Computed values

1. Mg3In2S6 in R3, CB electrons: HSE06+SOC Seebeck coefficient (1e+18 cm⁻³ doping, 600 K) -422 μV/K, Seebeck coefficient (1e+19 cm⁻³ doping, 600 K) -230 μV/K, Seebeck coefficient (1e+20 cm⁻³ doping, 600 K) -81 μV/K
2. Hg2ZnO3 in Cmc21: r2SCAN+SOC (remark: The undoped crystal's own electrons and holes change the coefficient by 10 μV/K or more up to 10²⁰ per cm³ at 300 K, up to 10²⁰ at 600 K and up to 10²¹ at 900 K, and the second set's often at heavier doping and lower temperature too. Those values, of which some even have their sign reversed, hang on the gap, and on giving electrons and holes the same relaxation time. r2SCAN usually makes a gap too narrow. HSE06 gives these bands a gap of 0.08 eV) σc/τ (undoped, 300 K) 0.71 ×10¹⁸ per Ω m s, σc/τ (undoped, 600 K) 2.4 ×10¹⁸ per Ω m s, σc/τ (undoped, 900 K) 4.9 ×10¹⁸ per Ω m s
3. Li2PtF6 in P42/mnm, at 300 K: r2SCAN meta-GGA cubic anharmonic force as a percentage of the harmonic force at classical thermal displacements 18, Γ_4ph as a percentage of Γ_total for heat-carrying phonons 13, tunnelling contribution as a percentage of thermal conductivity 10
4. In2Cr3F8 in P-1: r2SCAN+U+rVV10 and HSE06 maximum polar-mode LO frequency ωLO 594 cm^-1
5. Ba3NbP3O in Pnma, at a temperature of 300 K: r2SCAN+rVV10 a-axis lattice thermal conductivity of a single 100 nm grain 1.8 W/(m·K), lattice thermal conductivity κL of an individual 100 nm crystallite along the b axis 1.8 W/(m·K), lattice thermal conductivity κL of an individual 100 nm crystallite along the c axis 0.91 W/(m·K)
6. ScTe (scandium monotelluride) in P63/mmc, at a temperature of 600 K: r2SCAN meta-GGA frequency ω at which the normalized cumulative κL of 100 nm grains reaches 50% 64 cm^-1, frequency ω at which the normalized cumulative κL of 100 nm grains reaches 90% 108 cm^-1
7. KBa4Sb3O in I4/mcm, at 600 K: r2SCAN+rVV10 lattice thermal conductivity 0.66 W/(m·K), lattice thermal conductivity without isotope scattering 0.67 W/(m·K), lattice thermal conductivity including grain-boundary scattering (100 nm grains) 0.55 W/(m·K), lattice heat diffusivity 0.58 mm²/s, isochoric volumetric heat capacity 1.14 MJ/(m³ K), specific-heat-weighted anharmonic phonon linewidth in percent of frequency 4.7
8. SrNiC2 in Amm2: r2SCAN meta-GGA distance to the convex hull 0.0 meV/atom, cohesive energy of the solid 5.61 eV/atom, density ρ 5.04 g/cm³
9. Ag2PdSnF8 in P-1: r2SCAN meta-GGA Frohlich constant for electrons 9.71, average energy of the polar longitudinal-optic modes 31 meV
10. CaSbF5 in P21/c: r2SCAN meta-GGA frequency of the strongest IR mode 243 cm^-1, intensity of the strongest IR band 499 km/mol, combined IR intensity of all vibrational modes 2335 km/mol, maximum polar-mode LO frequency ωLO 555 cm^-1
11. beta2-Na2ThF6: r2SCAN meta-GGA hole–LO-phonon Fröhlich coupling αh 11.4, average energy of the polar longitudinal-optic modes 43 meV
12. NiP2O6 (nickel(II) metaphosphate) in C2/c: r2SCAN+U per-axis rms displacement of Ni atoms from equilibrium at 0 K 0.040 Å, per-axis rms displacement of P atoms from equilibrium at 0 K 0.040 Å, per-axis rms displacement of O atoms from equilibrium at 0 K 0.058 Å
13. AgAlSnTe4 in I-4: r2SCAN meta-GGA (remark: signs depend on the cell's orientation) SHG coefficient d14 150 pm/V, SHG coefficient d31 -37.2 pm/V
14. In3PS3 in Pmn21: r2SCAN+rVV10 and r2SCAN (remark: signs depend on the cell's orientation) piezoelectric modulus e15 -0.13 C/m², piezoelectric modulus e24 -0.36 C/m², piezoelectric modulus e31 0.14 C/m², piezoelectric modulus e32 -0.14 C/m², piezoelectric modulus e33 0.04 C/m²
15. CaIn2O4 (calcium indium oxide) in Cmcm: r2SCAN meta-GGA frequency of the highest phonon mode 642 cm^-1, highest zone-centre LO frequency 642 cm^-1, DOS-weighted average phonon frequency ωav 309 cm^-1, Debye temperature ΘD based on the mean phonon frequency ⟨ω⟩ 592 K, maximum phonon gap 0 cm^-1, zero-point energy (ZPE) 57.4 meV/atom
16. BaNd2CuO5 in P4/mbm: HSE06 hybrid DFT electronic dielectric constant 4.44, index of refraction (n) 2.11, Δn 0.024, reflectivity below the band gap 0.127, optical polarizability 16.8 Å³ per formula unit